Q: What does HSE give for a vacancy of P in zinc-blende GaP [F-43m] (charge +2, spin 1/2, about C3v symmetry, nucleus: Ga with 4 P at 2.35 to 2.40 Å, 3.66 Å from the atom with the most spin, mean of 6 alike) (remark: this charge is never the stable one; the isotropic part lacks core polarization)?
A: The ⁶⁹Ga isotropic hyperfine coupling is 23.3 MHz and the ⁶⁹Ga anisotropic hyperfine parameter b (A∥ = a + 2b) is 1.44 MHz.

Q: What does r2SCAN on HSE06 geometries give for a complex of Al replacing Ga and a missing Ga atom in GaN (gallium(III) nitride) (charge 0, spin 3/2, about Cs symmetry, nucleus: Ga with 4 N at 1.91 to 1.96 Å, 3.83 Å from the atom with the most spin, mean of 2 alike) (remark: the isotropic part lacks core polarization; in a test radical the isotropic part was over 25% off the all-electron value)?
A: The ⁶⁹Ga isotropic hyperfine coupling is -31.6 MHz and the ⁶⁹Ga anisotropic hyperfine parameter b (A∥ = a + 2b) is 0.21 MHz.

Task: estimate the DD-PBE0 on HSE06 geometries result for a complex of Ga on the Zn site and a native O interstitial in InGaZnO4 (IGZO) [No. 10] (Ga and Zn ordered in rows, charge 0, spin 1/2, about C1 symmetry, nucleus: Ga with 5 O at 1.82 to 2.25 Å, 4.21 Å from the atom with the most spin) (remark: this charge is never the stable one; the isotropic part lacks core polarization).
Answer: ⁶⁹Ga isotropic hyperfine coupling 19.4 MHz and ⁶⁹Ga anisotropic hyperfine parameter b (A∥ = a + 2b) 2.29 MHz

Q: What does DD-PBE0 on HSE06 geometries give for a complex of a missing Ga atom and the H interstitial in GaAs (gallium(III) arsenide) (charge 0, spin 1, about Cs symmetry, nucleus: Ga with 4 As at 2.45 to 2.47 Å, 2.45 Å from the atom with the most spin, mean of 2 alike) (remark: the ground state is unsure; rough, as it's sensitive to the k-mesh; the isotropic part lacks core polarization)?
A: The ⁶⁹Ga isotropic hyperfine coupling is -13.5 MHz and the ⁶⁹Ga anisotropic hyperfine parameter b (A∥ = a + 2b) is 3.19 MHz.

Q: What does HSE give for Cu on Ga's site in beta-Ga2O3 [C2/m] (charge 0, spin 1, on the Ga site with 6 O at a mean 2.00 Å, about Cs symmetry, nucleus: Ga with 4 O at 1.83 to 1.87 Å, 3.28 Å from the atom with the most spin) (remark: the isotropic part lacks core polarization)?
A: The ⁶⁹Ga isotropic hyperfine coupling is -7.26 MHz and the ⁶⁹Ga anisotropic hyperfine parameter b (A∥ = a + 2b) is 0.46 MHz.

Task: estimate the PBEsol on HSE06 geometries result for a complex of Ga replacing In and a missing In atom in bixbyite indium(III) oxide [No. 206] (charge 0, spin 1/2, on the In site with 6 O at a mean 2.19 Å and the In site with 6 O at a mean 2.19 Å, about C1 symmetry, nucleus: Ga with 5 O at 1.88 to 2.12 Å, part of the defect, 3.3 Å from the atom with the most spin) (remark: the isotropic part lacks core polarization).
Answer: ⁶⁹Ga isotropic hyperfine coupling -2.93 MHz and ⁶⁹Ga anisotropic hyperfine parameter b (A∥ = a + 2b) 0.27 MHz